Computed values

r2SCAN+rVV10 gives Sn(NH3)2Br2 [Imm2] a V/N of 14.9 Å³ per atom.
r²SCAN predicts that Li2Pt2H3 [Cmmm] has a V/N of 9.1 Å³ per atom.